First-principles data

- Zr$_2$ZnN in P6$_3$/mmc, no. 194: DFT-r2SCAN stiffness matrix element C$_{11}$ 274 GPa, stiffness matrix element C$_{12}$ 83.4 GPa, stiffness matrix element C$_{13}$ 74.9 GPa, stiffness matrix element C$_{33}$ 226 GPa, stiffness matrix element C$_{44}$ 67.5 GPa
- C$_{18}$H$_{10}$FeN$_6$Ni in Pnnm, no. 58: r2SCAN+rVV10 stiffness matrix element C$_{44}$ 2.1 GPa, stiffness matrix element C$_{55}$ 56.4 GPa, stiffness matrix element C$_{66}$ 2.8 GPa
- Ba$_4$AuO in P2$_1$/m, no. 11: DFT-r2SCAN stiffness matrix element C$_{44}$ 10.0 GPa, stiffness matrix element C$_{55}$ 8.9 GPa, stiffness matrix element C$_{66}$ 10.5 GPa, stiffness matrix element C$_{15}$ -4.3 GPa, stiffness matrix element C$_{25}$ 2.8 GPa, stiffness matrix element C$_{35}$ -3.6 GPa
- HfZrSnN in P-6m2: DFT-r2SCAN stiffness matrix element C$_{11}$ 243 GPa, stiffness matrix element C$_{12}$ 84.8 GPa, stiffness matrix element C$_{13}$ 118 GPa, stiffness matrix element C$_{33}$ 263 GPa, stiffness matrix element C$_{44}$ 94.6 GPa